Formula, Symmetry, Case, Theory, Remark, Result
a parallel bilayer of GaS on H-MoTe2 in AbA AbbA stacking, -, "sites lettered from the bottom, anions in capitals, strained to a common lattice", optB86b-vdW, not checked against measurements, potential step (top vacuum minus bottom vacuum) 7.5 mV
an isolated pair of neutral C and Sn atoms, -, "lowest electronic state found, head-on collision, by centre-of-mass energy", scalar-relativistic LDA, not checked against measurements, closest-approach distance at 1 eV 1.466 Å; closest-approach distance at 3 eV 1.408 Å; closest-approach distance at 10 eV 1.277 Å; closest-approach distance at 30 eV 1.089 Å; closest-approach distance at 100 eV 0.842 Å; closest-approach distance at 300 eV 0.631 Å
HfAl, Cmcm, Al antisite on the Hf site, RPBE + dilute-defect thermodynamics with r2SCAN vibrations, not checked against measurements, "log10 of the equilibrium defect site fraction (per lattice site) at 400 °C, on-stoichiometry -8.5; base-10 logarithm of the equilibrium number of defects per lattice site at 400 °C in off-stoichiometric material with 0.2 at.% excess aluminum -2.7; base-10 logarithm of the equilibrium number of defects per lattice site at 400 °C in off-stoichiometric material with 0.2 at.% excess hafnium -14.2"
reduced-density amorphous InGaZnO4 (ρ = 5.24 g cm⁻³), -, "O atom (bonded to 2 In and 1 Ga at 1.84 to 2.38 Å), quenched sample no. 8, free of defects", r2SCAN, such values missed their lab check; a learned potential made the glass, C_Q (e²qQ/h) of ¹⁷O 5.10 MHz; asymmetry parameter η of the electric field gradient tensor 0.88
amorphous HfO2 on amorphous In3GaZn2O8, -, O atom (bonded to 3 Hf at 2.08 to 2.17 Å; 0.8 Å into the amorphous HfO2 from the interface) in a stack, HSE06 ΔSCF, atoms' shifts narrowly missed their lab check; one small model of the interface; includes this model's interface dipole, O 1s binding energy shift relative to the average inside the amorphous In3GaZn2O8 -0.05 eV
Li2Pd3B, P4332, r2SCAN-relaxed structure, r2SCAN+SOC + Boltzmann transport with a constant relaxation time, the same calculation in r2SCAN missed its lab check on Hall coefficients for a constant mean free path, ordinary Hall coefficient for ωcτ ≪ 1 at 295 K (RH < 0 for electrons) -17.6 ×10⁻¹⁰ m³/C
amorphous Si3N4 surface with 4.3 NH2 nm⁻² and 4.3 NH nm⁻², -, "reaction N-H* + Ru(EtCp)2 → N-Ru(EtCp)* + EtCpH (Ru(EtCp)2 = bis(ethylcyclopentadienyl)ruthenium) at a full inhibitor layer of benzotriazole (bound by benzotriazole + NH2* → C6H4N3* + NH3; 3.4 per nm²), less one molecule per cell,, 1.16 nm² surface unit cell", r2SCAN+rVV10, one patch of a glass that a learned potential made; the slab has a lower form, "dTS(H–C), reacting atoms 1.32 Å; dTS(Ru–N), reacting atoms 2.15 Å; dTS(N–H), reacting atoms 1.33 Å; reacting Ru-C distance at the transition state, shortest of 5 2.15 Å; maximum reacting Ru-C separation at the transition state among 5 2.91 Å"
conversion of the ring species cyclo[CH2CH2CH2CH2CH2CH]* to cyclo[CH2CH2CH2CH2CHCH]* with release of H* onto Mo(111), -, -, rev-vdW-DF2, -, "length of the breaking C-H bond in the transition state 1.51 Å; ν_imag of the transition state (magnitude, slab frozen) 859 cm^-1; q_ads(TS), net Bader charge -0.67 e; ΔE_ZPE‡ for the forward reaction -0.18 eV"
Y-substituted wurtzite AlN (25% of all cation sites) with neighboring c-plane cation layers filled one by one, -, "no applied stress or strain, modeled with an Al36Y12N48 cell", r2SCAN+rVV10, "this method missed its lab check; the cell is held, and may deform if free", ε∞ perpendicular to c 5.41; ε∞ parallel to c 4.96
gaseous Sb(CF3), -, name: (trifluoromethyl)antimony, binary-encounter-Bethe (BEB) theory on Hartree-Fock orbitals with an ωB97M-V threshold, not checked against measurements, total ionization cross section at an incident electron energy of 70 eV 8.18 Å²; total ionization cross section at an incident electron energy of 100 eV 8.21 Å²; total ionization cross section at an incident electron energy of 200 eV 6.93 Å²; total ionization cross section at an incident electron energy of 500 eV 4.33 Å²; total ionization cross section at an incident electron energy of 1000 eV 2.70 Å²
the CsCl-type NiAl(110) / 6.9 O atoms per nm² / CsCl-type NiAl(110) junction, -, "listed from the bottom up, close-packed rows parallel", r2SCAN, this method missed its lab check; an idealized interface; the parted faces rebuild, work of separation at the weakest cut 2.81 J/m²
gas-phase ion-pair formation e⁻ + In(allyl)3 → In(allyl)2⁺ + allyl⁻ + e⁻, -, -, PBE0-D3(BJ)//ωB97X-D3(BJ), not checked against measurements, 0 K thermochemical threshold energy 7.36 eV
[Ca(H2O)8]²⁺ + H3SiO4⁻ = [Ca(H3SiO4)(H2O)6]⁺ + 2 H2O (aqueous), -, "ligand, in any protonation state: silicate", r2SCAN-D4/SMD//B3LYP-D4 with 12 explicit outer waters, the same calculation in ωB97M-V/SMD missed its lab check; the method's mean absolute error on like measurements is 1.9 log units, log10 of the stability constant at 25 °C 1.7
gas-phase dissociative electron attachment e⁻ + c-C4H8 → C4H7⁻ (SMILES [CH]1CCC1) + H, -, parent molecule: cyclobutane, ωB97M-V//ωB97X-D3(BJ), not checked against measurements, 0 K thermochemical threshold energy 4.31 eV
gas-phase reaction SiMe2Cl2 → SiMeCl2 + Me, -, -, a collision-limit estimate on ωB97M(2)//PBE0-D3(BJ), not checked against measurements, common logarithm of an upper bound on the high-pressure-limit rate constant in s⁻¹ at 200 °C -25.0; common logarithm of an upper bound on the high-pressure-limit rate constant in s⁻¹ at 300 °C -17.4; common logarithm of an upper bound on the high-pressure-limit rate constant in s⁻¹ at 400 °C -12.0
bixbyite In2O3, -, "In-site Ru, net charge +2, electron spin 3/2, host In site with 6 bonds to O averaging 2.18 Å, symmetry close to S6", DD-PBE0 on HSE06 geometries, -, N↑ − N↓ summed over all In atoms 0.06 electrons; N↑ − N↓ summed over all O atoms 0.76 electrons; N↑ − N↓ summed over all Ru atoms 2.18 electrons
gaseous GeF3Br, -, name: bromotrifluorogermane, ωB97M-V//ωB97X-D3(BJ), -, weight of Br-centered 4p orbitals in the vertical-ionization hole orbital 94 %; r.m.s. radius of the orbital that loses an electron on vertical ionisation 1.3 Å
Ti-doped orthorhombic Pbcn HfO2 with 9.38% of cation sites doped, -, "relaxed lattice parameters and positions (zero stress), one Hf29Ti3O64 SQS, no configurational averaging", LDA, not checked against measurements, ΔE vs. Pca2_1 91.0 meV per formula unit
4H-SiC(0001) with 1 ML of H atop the surface Si atoms, -, "band of the bend of SiH bonded to three C (10 modes per cell) at the reacting site before the step Si-H* + MoO2Cl2 → Si-MoO2Cl* + HCl, 1.0 nm² supercell", rev-vdW-DF2, not checked against measurements, per-cell infrared absorption intensity for light polarized normal to the surface 0.0 km/mol
gaseous RhCp(PF3), -, name: (cyclopentadienyl)(trifluorophosphine)rhodium, ωB97M-V//ωB97X-D3(BJ), not checked against measurements; a ground state's spin is unsure, VIE 7.13 eV; adiabatic ionisation potential (AIP) 6.79 eV; EA (vertical) 1.21 eV; EA_adiab 1.76 eV
CF3 on hydroxylated α-quartz SiO2(0001) with 9.7 geminal (Q2) silanols per nm², -, "molecular adsorption, coverage 0.70 nm⁻²", r2SCAN+rVV10, this method missed its lab check, "energy of adsorption, negative when adsorption is favorable -0.24 eV"
CuAl2, I4/mcm, interstitial S, LAK + defect scattering theory, not checked against measurements, isotropic average of the dilute-limit defect resistivity per at.% 13.4 μΩ cm per at.%
SiO2 on Si0.5Ge0.5(001) biaxially strained to the Si lattice constant, -, Si atom (bonded to 4 O at 1.60 to 1.65 Å; 4.8 Å from the defect's centre; 3.0 Å into the amorphous SiO2 from the interface) at interstitial H (charge +1; 4.8 Å into the amorphous SiO2 from the interface) in a stack, PBEsol ΔSCF on HSE06 geometries, atoms' shifts narrowly missed their lab check; one small model of the interface; the alloy is an ordered stand-in; the frozen core made Si's shifts 12% too large in test molecules, "Si 2p CLS vs. the same atom with the defect absent 0.62 eV; initial-state component of the Si 2p CLS vs. the same atom in the defect-free cell 0.64 eV; ΔEB^final(Si 2p), screening term only, vs. the same atom without the defect -0.02 eV"
symmetric [1-100] tilt GB on the (11-27) plane in hcp Ti, -, -, r2SCAN, not checked against measurements; r2SCAN puts another bulk phase lower; a lower structure may exist; may depend on the cell's size; the boundary is a wide layer, work of separation relative to the crystal's relaxed free surfaces 3.37 J/m²